Simulation summary

formula	symmetry	system	theory	remark	result	experiment
C$_{3}$BrN	P2$_{1}$/m, monoclinic	-	HSE06+BSE	-	lowest direct exciton binding energy 2.674 eV; lowest dipole-allowed exciton energy 4.204 eV	-
Bi2VAsO8	I-4	-	HSE06+BSE	-	lowest direct exciton binding energy 0.540 eV; lowest dipole-allowed exciton energy 3.200 eV; strong-absorption edge at α = 10 × 10⁴ cm⁻¹ 3.061 eV; reflectance (589 nm) 19.15 %; refractive index n (λ = 589 nm) 2.556	-
CaO	P63/mmc	-	HSE06+BSE	-	lowest direct exciton binding energy 0.817 eV; lowest dipole-allowed exciton energy 4.513 eV; strong-absorption edge at α = 10 × 10⁴ cm⁻¹ 4.403 eV; reflectance (589 nm) 11.07 %; refractive index n (λ = 589 nm) 1.998	CaO (cubic, Fm-3m): refractive index 1.83 (at 589 nm, light microscopy)
Sc2TiO5	Cmcm	-	HSE06+BSE	-	lowest direct exciton binding energy 0.903 eV; lowest dipole-allowed exciton energy 4.104 eV; n$_{BSE}$(589 nm) 2.189	-
bcc Ar	Im-3m	-	HSE06+BSE	-	lowest direct exciton binding energy 2.508 eV; lowest dipole-allowed exciton energy 7.668 eV; n$_{BSE}$(589 nm) 1.392	Ar (solid, Fm-3m): exciton binding energy 2.1 eV (Frenkel exciton, gap minus lowest exciton energy), refractive index 1.291 (at 589 nm, 20 K)
N (nitrogen)	C2/m, monoclinic	-	HSE06+BSE	-	lowest direct exciton binding energy 6.397 eV; lowest dipole-allowed exciton energy 7.646 eV; n$_{BSE}$(589 nm) 1.397	N2 (solid): refractive index 1.22 (4 K)
CuLaSe$_{2}$	P6$_{3}$/mmc, hexagonal	-	HSE06+BSE	doubtful	lowest direct exciton binding energy 0.419 eV	-
Zr$_{3}$SiO$_{8}$	I$\bar{4}$2m, tetragonal	-	HSE06+BSE	-	lowest direct exciton binding energy 0.887 eV; lowest dipole-allowed exciton energy 5.320 eV; n$_{BSE}$(589 nm) 2.126	-
scheelite calcium tungstate	-	-	G0W0+BSE	-	lowest direct exciton binding energy 1.391 eV; lowest dipole-allowed exciton energy 4.979 eV; n$_{BSE}$(589 nm) 2.030	refractive index 1.92 (at 430 nm)
SnZrSi$_{2}$O$_{8}$	I$\bar{4}$, tetragonal	+3% biaxial strain in the (001) plane	HSE06+BSE	-	lowest direct exciton binding energy 0.632 eV; lowest dipole-allowed exciton energy 3.786 eV; strong-absorption edge at α = 10 × 10⁴ cm⁻¹ 3.716 eV; reflectance (589 nm) 12.69 %; refractive index n (λ = 589 nm) 2.107	-
GeS$_{2}$ (germanium disulfide)	I$\bar{4}$2d, tetragonal	+1.5% uniaxial strain along [001]	HSE06+BSE	-	lowest direct exciton binding energy 0.587 eV; lowest dipole-allowed exciton energy 3.304 eV; n$_{BSE}$(589 nm) 2.568	unstrained GeS2 (amorphous): refractive index 2.1635 (at 532 nm)
PbInScCl$_{6}$	P312, trigonal	-	HSE06+BSE	-	lowest direct exciton binding energy 0.772 eV; lowest dipole-allowed exciton energy 3.631 eV; n$_{BSE}$(589 nm) 2.200	-